{"compound": "V₁₃Pd₃", "space_group": "Amm2", "system": "neutral vanadium vacancy (Vac_V) (site 1 of 7), 32-atom host supercell", "method": "HSE06", "density of states within about 0.4 eV of the Fermi level [states/eV per atom]": 0.790}
{"compound": "LaCu₂GaGe", "space_group": "I4mm", "system": "neutral Cu vacancy (V_Cu), 25-atom host supercell", "method": "HSE12s", "density of states within about 0.4 eV of the Fermi level [states/eV per atom]": 0.340}
{"compound": "HfPt₂S₆", "space_group": "R3̄", "system": "ultrathin sheet, 1L nanosheet", "method": "rVV10", "energy of formation [eV/atom]": -0.7}
{"compound": "SrCaInN", "space_group": "Cmcm", "method": "r2SCAN", "calculated band gap [eV]": 0.0}